crystal	symmetry	case	method	remark	result
WHfO4	Cmmm	chromium on the tungsten site, 1 in every 4 substituted	DFT-PBE	doubtful	near-Fermi-level density of states (DOS, window half-width ≈ 0.4 eV) 0.468 states/eV per atom; DOS spin polarization near EF -6.61 %
Cd3S2Se	Cm	-	DFT (r2SCAN)	-	cell volume per atom 26.5 A^3/atom
Si2CGe	Pmm2	nitrogen on the carbon site, 1 in every 8 substituted	DFT-PBEsol	-	near-Fermi-level density of states (DOS, window half-width ≈ 0.4 eV) 0.218 states/eV per atom
IrPt7	Cmmm	neutral platinum-site vacancy (site 2 of 3), 32-atom host supercell, Pt-rich regime	DFT (r2SCAN)	doubtful: it includes the strain energy of another functional's geometry	defect formation enthalpy ΔHf 0.54 eV
rutile VO2	P42/mnm	(100) slab, 11.3 Å thick film	DFT-PBEsol	-	near-Fermi-level density of states (DOS, window half-width ≈ 0.2 eV) 0.471 states/eV per atom; DOS spin polarization near EF 80.64 %; largest atomic spin magnetic moment 1.265 Bohr magnetons
WCoAl	P3112	(0001) slab, 8.5 Å thick film	DFT (LDA)	-	average nearest-neighbor distance ⟨dNN⟩ 2.468 angstrom; film thickness (nucleus to nucleus) 7.106 angstrom; closest atom–atom distance 2.391 angstrom
Ta5Nb	P2/m	(100) slab, 11.3 Å thick film	r2SCAN+D3(BJ)-ATM	-	Fermi-level density of states 1.107 states/eV per atom
Ti3CN2	Immm	(001) slab, 9.1 Å thick film	DFT-PBE	-	E_surf 2.62 J m⁻²
WC-type NbN	-	(11-20) slab, 8.9 Å thick film	DFT (LDA)	-	near-Fermi-level density of states (DOS, window half-width ≈ 0.2 eV) 0.555 states/eV per atom
Co3PdSi4	R3	-	DFT (LDA)	doubtful	near-Fermi-level density of states (DOS, window half-width ≈ 0.4 eV) 0.354 states/eV per atom
Hg2SeS	P-4m2	-	Stillinger-Weber (force field)	-	cell volume per atom 26.6 A^3/atom
AlTaO4	C2/m	-	TPSS	-	calculated smallest valence-to-conduction band gap at the same k-point 4.471 eV